DFT results

When zinc-blende hafnium mononitride is calculated with RPA@r²SCAN, the total energy with respect to the P63/mmc structure is 311.9 meV/atom.
We ran HSEsol on cyclododecasulfur (sulphur) (pressurized to 3 GPa) and found that its theoretical E$_{g}$ (direct) is 2.891 eV.
We ran HSE06 hybrid DFT on Sr2PdCd [P4/mmm] and found that its formation energy per atom is -0.47 eV/atom.
We ran MACE-MPA-0 (machine-learned potential) on Ti$_{2}$Nb$_{4}$Ni$_{9}$ [P$\bar{1}$] and found that its Voigt–Reuss–Hill shear modulus is 57.39 GPa, its VRH Young's modulus is 154.7 GPa, its total energy with respect to the Cm-ordered phase is 0.878 meV/atom, its Voigt-Reuss-Hill Poisson ratio ν$_{VRH}$ is 0.348, its polycrystalline P-wave velocity is 5.482 km s⁻¹ and its isotropic aggregate V$_{S}$ is 2.648 km s⁻¹.
When lithium barium orthosilicate [I$\bar{4}$2m] (cell parameters taken from Li$_{2}$BaGeO$_{4}$) is calculated with rigid-ion Morse (force field), the Voigt–Reuss–Hill shear modulus is 27.77 GPa, the VRH Young's modulus is 72.04 GPa, the elastic stiffness coefficient c$_{11}$ is 91.97 GPa, the elastic stiffness coefficient c$_{12}$ is 66.27 GPa, the elastic stiffness coefficient c$_{13}$ is 27.97 GPa and the elastic stiffness coefficient c$_{33}$ is 106.4 GPa.
We ran MGGAC on WVSTe$_{3}$ [P3m1] (spin-restricted) and found that its average DOS within approximately ±0.4 eV of the Fermi level is 0.452 states/eV per atom.
When Pt$_{5}$Ag [P4/mmm] (+0.8% isotropic strain within the (100) plane) is calculated with r2SCAN meta-GGA, the lattice constant c is 12.19 Å, the theoretical density is 19.09 g/cm^3, the mean nearest-neighbor separation is 2.759 Å, the min. Pt–1NN distance is 2.759 Å, the longest Pt–neighbour distance in the first coordination sphere is 2.902 Å and the relative change in the (100) interplanar spacing is -0.767 %.
We ran HSE06+BSE on OI-hafnium dioxide (applied [001]–[010] shear of +4.5%) and found that its BSE refractive index at 589 nm is 2.221. Experiment gives unstrained HfO2 (phase not stated) a refractive index of 1.95 (infrared).
We ran HSE06 hybrid DFT on TiAlCr2N4 [Pmm2] (at 4.5 GPa) and found that its net magnetic moment μ is 0.63 μ_B/atom.
We ran MACE-MPA-0 (machine-learned potential) on Cr$_{5}$Ir [P4/mmm] and found that its lowest q = 0 optical phonon frequency ν$_{opt}$ (minus sign if imaginary) is 97.50 cm⁻¹.
When TaAl$_{2}$O$_{4}$ [Imma] is calculated with r2SCAN meta-GGA, the formation energy per atom is -2.47 eV/atom.
We ran DFT (PBEsol) on LaAg$_{3}$Sb$_{2}$ [P$\bar{3}$m1] (applied [1$\bar{1}$00]–[11$\bar{2}$0] shear of +3.38%) and found that its theoretical band-gap energy is 0.00 eV.